First-principles data

| Crystal | System | Theory | Remark | E_seg at the most stable site vs. the same site type in bulk NiAl (negative if bound) [eV] |
|---|---|---|---|---|
| Sn substituting for Ni at the Σ9 (221)[1-10] symmetric tilt grain boundary in CsCl-type NiAl | 1.35 solute atoms per nm² | RPBE | not checked against measurements; a lower structure may exist | -1.70 |